gaseous c-C3F6O, name: hexafluoropropylene oxide by binary-encounter-Bethe (BEB) theory on G0W0 levels//ωB97X-D3(BJ) (remark: not checked against measurements) => electron-impact ionization rate constant (Maxwellian EEDF, T_e = 2 eV) 2.7e-17 m³/s, electron-impact ionization rate constant (Maxwellian EEDF, T_e = 3 eV) 4.5e-16 m³/s, electron-impact ionization rate constant (Maxwellian EEDF, T_e = 5 eV) 5.4e-15 m³/s, electron-impact ionization rate constant (Maxwellian EEDF, T_e = 10 eV) 4.6e-14 m³/s
gaseous Mg(tBu)2, name: bis(tert-butyl)magnesium by binary-encounter-Bethe (BEB) theory on Hartree-Fock orbitals with an ωB97M-V threshold (remark: not checked against measurements) => electron-impact ionization rate constant (Maxwellian EEDF, T_e = 2 eV) 1.1e-15 m³/s, electron-impact ionization rate constant (Maxwellian EEDF, T_e = 3 eV) 6.9e-15 m³/s, electron-impact ionization rate constant (Maxwellian EEDF, T_e = 5 eV) 3.8e-14 m³/s, electron-impact ionization rate constant (Maxwellian EEDF, T_e = 10 eV) 1.8e-13 m³/s
gaseous GaMe(OAc), name: (acetato)(methyl)gallium by binary-encounter-Bethe (BEB) theory on G0W0 levels//ωB97X-D3(BJ) (remark: not checked against measurements) => electron-impact ionization rate constant (Maxwellian EEDF, T_e = 2 eV) 4.4e-16 m³/s, electron-impact ionization rate constant (Maxwellian EEDF, T_e = 3 eV) 3e-15 m³/s, electron-impact ionization rate constant (Maxwellian EEDF, T_e = 5 eV) 1.8e-14 m³/s, electron-impact ionization rate constant (Maxwellian EEDF, T_e = 10 eV) 9.3e-14 m³/s
gaseous BMe(NEt2), name: (diethylamido)(methyl)boron by binary-encounter-Bethe (BEB) theory on G0W0 levels//ωB97X-D3(BJ) (remark: not checked against measurements) => electron-impact ionization rate constant (Maxwellian EEDF, T_e = 2 eV) 7.5e-16 m³/s, electron-impact ionization rate constant (Maxwellian EEDF, T_e = 3 eV) 4.7e-15 m³/s, electron-impact ionization rate constant (Maxwellian EEDF, T_e = 5 eV) 2.7e-14 m³/s, electron-impact ionization rate constant (Maxwellian EEDF, T_e = 10 eV) 1.4e-13 m³/s
gaseous BMe2(OMe), name: methoxydimethylborane by binary-encounter-Bethe (BEB) theory on G0W0 levels//ωB97X-D3(BJ) (remark: not checked against measurements) => electron-impact ionization rate constant (Maxwellian EEDF, T_e = 2 eV) 1.7e-16 m³/s, electron-impact ionization rate constant (Maxwellian EEDF, T_e = 3 eV) 1.8e-15 m³/s, electron-impact ionization rate constant (Maxwellian EEDF, T_e = 5 eV) 1.4e-14 m³/s, electron-impact ionization rate constant (Maxwellian EEDF, T_e = 10 eV) 8.2e-14 m³/s
gaseous La(NH2)(NEtMe)2, name: amidobis(ethylmethylamido)lanthanum by binary-encounter-Bethe (BEB) theory on Hartree-Fock orbitals with an ωB97M-V threshold (remark: not checked against measurements) => electron-impact ionization rate constant (Maxwellian EEDF, T_e = 2 eV) 1.4e-15 m³/s, electron-impact ionization rate constant (Maxwellian EEDF, T_e = 3 eV) 8.2e-15 m³/s, electron-impact ionization rate constant (Maxwellian EEDF, T_e = 5 eV) 4.4e-14 m³/s, electron-impact ionization rate constant (Maxwellian EEDF, T_e = 10 eV) 2.1e-13 m³/s
gaseous Ni(CO)2(SMe2), name: dicarbonyl(dimethyl sulfide)nickel by binary-encounter-Bethe (BEB) theory on G0W0 levels//ωB97X-D3(BJ) (remark: not checked against measurements) => electron-impact ionization rate constant (Maxwellian EEDF, T_e = 2 eV) 9.5e-16 m³/s, electron-impact ionization rate constant (Maxwellian EEDF, T_e = 3 eV) 5.3e-15 m³/s, electron-impact ionization rate constant (Maxwellian EEDF, T_e = 5 eV) 2.8e-14 m³/s, electron-impact ionization rate constant (Maxwellian EEDF, T_e = 10 eV) 1.4e-13 m³/s
gaseous Ir(C5Me5)(C2H4)2, name: bis(ethylene)(pentamethylcyclopentadienyl)iridium by binary-encounter-Bethe (BEB) theory on G0W0 levels//ωB97X-D3(BJ) (remark: not checked against measurements) => electron-impact ionization rate constant (Maxwellian EEDF, T_e = 2 eV) 2.8e-15 m³/s, electron-impact ionization rate constant (Maxwellian EEDF, T_e = 3 eV) 1.6e-14 m³/s, electron-impact ionization rate constant (Maxwellian EEDF, T_e = 5 eV) 8.3e-14 m³/s, electron-impact ionization rate constant (Maxwellian EEDF, T_e = 10 eV) 3.7e-13 m³/s
gaseous BBr3(NHMe2), name: tribromo(dimethylamine)boron by binary-encounter-Bethe (BEB) theory on Hartree-Fock orbitals with an ωB97M-V threshold (remark: not checked against measurements) => electron-impact ionization rate constant (Maxwellian EEDF, T_e = 2 eV) 6.9e-16 m³/s, electron-impact ionization rate constant (Maxwellian EEDF, T_e = 3 eV) 5.4e-15 m³/s, electron-impact ionization rate constant (Maxwellian EEDF, T_e = 5 eV) 3.3e-14 m³/s, electron-impact ionization rate constant (Maxwellian EEDF, T_e = 10 eV) 1.6e-13 m³/s
gaseous GeMe2(iPr), name: isopropyldimethylgermanium by binary-encounter-Bethe (BEB) theory on G0W0 levels//ωB97X-D3(BJ) (remark: not checked against measurements) => electron-impact ionization rate constant (Maxwellian EEDF, T_e = 2 eV) 8.2e-16 m³/s, electron-impact ionization rate constant (Maxwellian EEDF, T_e = 3 eV) 5.3e-15 m³/s, electron-impact ionization rate constant (Maxwellian EEDF, T_e = 5 eV) 3e-14 m³/s, electron-impact ionization rate constant (Maxwellian EEDF, T_e = 10 eV) 1.5e-13 m³/s
gaseous RhH3, name: rhodium trihydride by binary-encounter-Bethe (BEB) theory on G0W0 levels//ωB97X-D3(BJ) (remark: not checked against measurements) => electron-impact ionization rate constant (Maxwellian EEDF, T_e = 2 eV) 4e-16 m³/s, electron-impact ionization rate constant (Maxwellian EEDF, T_e = 3 eV) 2.8e-15 m³/s, electron-impact ionization rate constant (Maxwellian EEDF, T_e = 5 eV) 1.6e-14 m³/s, electron-impact ionization rate constant (Maxwellian EEDF, T_e = 10 eV) 7e-14 m³/s
gaseous PbMe, name: methyllead by binary-encounter-Bethe (BEB) theory on G0W0 levels//ωB97X-D3(BJ) (remark: not checked against measurements; too low, as an outer core shell is left out) => electron-impact ionization rate constant (Maxwellian EEDF, T_e = 2 eV) 1.6e-15 m³/s, electron-impact ionization rate constant (Maxwellian EEDF, T_e = 3 eV) 7e-15 m³/s, electron-impact ionization rate constant (Maxwellian EEDF, T_e = 5 eV) 2.7e-14 m³/s, electron-impact ionization rate constant (Maxwellian EEDF, T_e = 10 eV) 9.2e-14 m³/s